First-principles data

[DFT (LDA)] cubic intermetallic FeRh2In (Fm-3m): magnetization M = 1.02 Bohr magnetons per atom
[DFT-PBEsol] Co2N (Pnnm), +3.6% shear strain between [001] and [100]: frequency of the lowest Γ-point optical mode (negative values denote imaginary frequencies) = 111.5 1/cm
[PET-OMAD-S (machine-learned potential)] NiAs2 (C2/c): bulk modulus = 83 GPa
[BEEF-vdW] tetragonal Ba2 F2 O1 Se2 V2 (I4/mmm), +1.5% uniaxial strain parallel to [100] (remark: not the ground state): magnetization M = 0.63 Bohr magnetons per atom
[HSE06+D3] rhombohedral Br1 I1 Pb1 (R-3m), biaxially strained by -2% in the (0001) plane: frequency of the lowest Γ-point optical mode (negative values denote imaginary frequencies) = 11.01 1/cm
[OFR2] tetragonal intermetallic MnIrGa (I4mm), fixed MnCoGa cell: magnetization M = 1.03 Bohr magnetons per atom
[DD-r2SCANH] tetragonal rutile stannic oxide, sheared by +3% between the [100] and [001] axes: calculated smallest valence-to-conduction band gap at the same k-point = 3.697 eV [expt.: unstrained SnO2 (rutile, P42/mnm): band gap 3.5 eV]
[MACE-MPA-0 (machine-learned potential)] orthorhombic intermetallic HfIr2 (Cmmm): Hill-averaged shear modulus G_H = 111.6 GPa, E_VRH = 288.3 GPa, Poisson's ratio ν_H in the Hill approximation = 0.292, polycrystalline P-wave velocity = 4.455 km s⁻¹, v_t (polycrystal) = 2.416 km s⁻¹, Θ_D (elastic) = 316.6 K
[DFT-r2SCAN] chalcopyrite ZGP (I-42d), biaxially strained by +0.5% in the (110) plane: strain energy = 0.583 meV/atom, mean in-plane stress σ_∥ (positive = tensile) = 0.931 GPa
[rVV10] Cd5HgS4Se2 (C2): bulk modulus = 35 GPa
[DFT-PBEsol] hexagonal palladium silicide (Pd2Si3) (P63/mmc): formation energy from the elements = -0.39 eV/atom
[DFT-HSE06] hexagonal intermetallic LaPt3Cu2 (P6/mmm): electronic DOS in a window of about ±0.2 eV centered on the Fermi energy = 0.342 states/eV per atom
[PET-OMAD-S (machine-learned potential)] tetragonal barium silver sulfide (BaAg2S2) (I4/mmm): elastic modulus C44 = 18.94 GPa, Poisson's ratio ν_H in the Hill approximation = 0.316, polycrystalline P-wave velocity = 3.850 km s⁻¹, v_t (polycrystal) = 1.998 km s⁻¹, Θ_D (elastic) = 238.9 K
[rigid-ion Morse (force field)] monoclinic gadolinium disilicate (C2/m): bulk modulus = 115 GPa
[PBEsol on HSE06 bands + SOC] Ga2BP3 (P3m1), -2.4% uniaxial strain along [0001]: electron mobility averaged over all directions at room temperature = 211.7 cm² V⁻¹ s⁻¹, μ_n (∥ stress, 300 K) = 14.81 cm² V⁻¹ s⁻¹, μ_n (⊥ stress, avg., 300 K) = 310.1 cm² V⁻¹ s⁻¹, p-type carrier mobility at room temperature (orientational average) = 476.9 cm² V⁻¹ s⁻¹, hole mobility along the stress direction at room temperature = 232.7 cm² V⁻¹ s⁻¹, mean transverse hole mobility μ_h (⊥ loading axis, T = 300 K) = 598.9 cm² V⁻¹ s⁻¹
[DFT-HSE06] Li2CdSnSe2Te2 (C2): calculated smallest valence-to-conduction band gap at the same k-point = 1.862 eV
[PBEsol+D3(BJ)] rhombohedral Cd3 Mg2 S4 Se1 (R3m): m_h* (harmonic average over directions) = 0.420 m0
[PBEsol+U] monoclinic B1 Cu1 S1 Se1 (Cc): bulk modulus = 107 GPa
[DFT-HSE06] In2HgTe2 (P21/m): formation energy from the elements = -0.25 eV/atom
[DFT-PBEsol] MnIn (P6/mmm), -2% uniaxial strain along [11-20]: frequency of the lowest Γ-point optical mode (negative values denote imaginary frequencies) = 30.38 1/cm
[DFT-PBEsol] orthorhombic barium cobalt oxide (Ba2CoO3) (Immm): calculated E_g = 0.00 eV
[CHGNet 0.3.0 (machine-learned potential)] cubic intermetallic FeCo2Ga (Fm-3m), -1.5% uniaxial strain parallel to [111]: frequency of the lowest Γ-point optical mode (negative values denote imaginary frequencies) = 128.7 1/cm
[DFT (LDA)] LaRu2SiAs (I4mm): electronic DOS in a window of about ±0.2 eV centered on the Fermi energy = 0.447 states/eV per atom
[DFT-PBEsol] tetragonal indium orthotantalate (I41/a): formation energy from the elements = -2.32 eV/atom
[DFT-PBEsol] tetragonal cadmium mercury zinc telluride (CdHgZn2Te4) (I-4): cell volume per atom = 30.9 Å^3/atom
[DFT-PBEsol] tetragonal intermetallic CoPd8 (I4/mmm): cell volume per atom = 14.2 Å^3/atom
[DFT-r2SCAN] trigonal strontium magnesium arsenide (SrMg5As4) (P-3m1): Θ_D (elastic) = 336.3 K
[TPSS] pseudocubic Si3P4 (P-43m): calculated smallest valence-to-conduction band gap at the same k-point = 0.653 eV
[RPA@r2SCAN] ZrRuNiAl (F-43m) (remark: doubtful: it includes the strain energy of another functional's geometry): formation energy from the elements = -0.60 eV/atom
[DFT-PBEsol] cubic intermetallic CaRuPdIn (F-43m): cell volume per atom = 17.7 Å^3/atom
[rev-vdW-DF2] B2PAs (I-42d): calculated E_g = 1.28 eV
[PET-OMat-S (machine-learned potential)] In2AlGaB2Sb6 (P1): formation energy from the elements = 0.16 eV/atom